Computed values

Crystal	Symmetry	System	Functional	Remark	Result
C$_2$H$_6$Mg	P2$_1$/c, #14	-	MS2	-	directional harmonic mean hole mass ⟨1/m$_h$*⟩⁻¹ 3.343 mₑ
Ti2Te	P63/mmc	-	mBEEF	-	electronic density of states near the Fermi level (within about 0.2 eV) 0.707 states/eV per atom
Ca$_2$Ru$_2$Zn	Immm, #71	-	rev-vdW-DF2	-	atomic volume 20.6 Å³ per atom
HfTaSi$_3$C$_5$	Cm, #8	using the TaTiSi$_3$C$_5$ cell parameters	r²SCAN	-	average nearest-neighbor distance 1.908 Å; average Hf-site bond length (4 nearest neighbors) 2.129 Å
ScCoC2	P4/nmm	-	r²SCAN	-	reflectance at 589 nm 51.97 %; n(589 nm) 2.822; n(193 nm) 1.592
NiVO4	Imma	+2.4% biaxial strain in the (001) plane	GGA-PBEsol	-	electronic density of states near the Fermi level (within about 0.4 eV) 0.523 states/eV per atom; spin polarization P close to the Fermi level 9.81 %; max. atomic spin moment m$_s$ 0.173 μB
MoCrGaC	P-3m1	-	r²SCAN	-	single-crystal elastic constant C33 342.6 GPa; single-crystal elastic constant C44 139.4 GPa; ν$_H$ 0.272; longitudinal wave speed c$_L$ in a polycrystal 6.550 km/s; S-wave velocity of the polycrystalline material 3.665 km/s; Debye temperature (elastic) 530.0 K
Cu$_2$VGaO$_4$	P-6m2, #187	using the Cu$_2$AlGaO$_4$ cell parameters	r²SCAN	-	average nearest-neighbor distance 1.850 Å; average V-site bond length (6 nearest neighbors) 1.984 Å
RuNiCo$_4$	C2/m, #12	using the RuIrCo$_4$ cell parameters	GGA-PBEsol	-	magnetization M 1.45 Bohr magnetons per atom
Sn$_2$SiSe$_3$S	Cm, #8	Cm ordered phase, 33% dissimilar pairs	MACE-MPA-0 (machine-learned potential)	-	ΔE$_f$ -0.42 eV atom⁻¹
MoVTe$_4$	P-3m1, #164	-	SCAN+rVV10	-	magnetization M 0.17 Bohr magnetons per atom
IrRhSi$_2$	P2$_1$/m, #11	-	SCAN	doubtful: the average over energy may be far from the value at the Fermi level itself, and can even change the other way	electronic density of states near the Fermi level (within about 0.2 eV) 0.321 states/eV per atom
PBr$_5$	P4/nmm, #129	-	r2SCAN+rVV10	-	theoretical bandgap energy 0.00 eV
HfZrSeTe$_5$	Pm, #6	-	DFT-LDA	-	electronic density of states near the Fermi level (within about 0.2 eV) 0.270 states/eV per atom
ZrNi2Hg3	P6/mmm	-	SCAN	-	electronic density of states near the Fermi level (within about 0.2 eV) 0.731 states/eV per atom
GaCoF$_6$	R-3, #148	+1.5% [0001] uniaxial strain	LDA+U	-	spin polarization P close to the Fermi level -100 %; max. atomic spin moment m$_s$ 3.210 μB
Fe$_2$Ni$_9$As	P4/mmm, #123	at 2.5 GPa	r²SCAN	-	electronic density of states near the Fermi level (within about 0.4 eV) 0.663 states/eV per atom; spin polarization P close to the Fermi level -51.44 %; max. atomic spin moment m$_s$ 3.187 μB
MgV$_2$O$_4$	I4$_1$/amd, #141	at 5 GPa	HSE	-	magnetization M 0.00 Bohr magnetons per atom
AlLu$_2$TaO$_7$	Cmcm, #63	-	r²SCAN	-	ΔE$_f$ -3.22 eV atom⁻¹
Pb$_2$ZnOsO$_6$	I4/m, #87	-	r²SCAN	-	electronic density of states near the Fermi level (within about 0.2 eV) 0.290 states/eV per atom; spin polarization P close to the Fermi level 99.67 %; max. atomic spin moment m$_s$ 1.499 μB
Li2PbF6	R3	-	PBEsol+D3	-	single-crystal elastic constant C33 42.42 GPa; single-crystal elastic constant C44 16.65 GPa; ν$_H$ 0.271; longitudinal wave speed c$_L$ in a polycrystal 3.334 km/s; S-wave velocity of the polycrystalline material 1.868 km/s; Debye temperature (elastic) 268.1 K
Hf$_6$SnBi$_2$	P-62m, #189	-3% [0001] uniaxial strain	r²SCAN	-	average lateral strain 0.932 %
Nb$_8$Cd	I4/mmm, #139	-	r²SCAN	-	incompressibility 163 GPa
CaHfN$_2$O$_8$	P-3, #147	using the SrHfN$_2$O$_8$ cell parameters	HSE	-	average nearest-neighbor distance 1.528 Å; average Ca-site bond length (12 nearest neighbors) 2.812 Å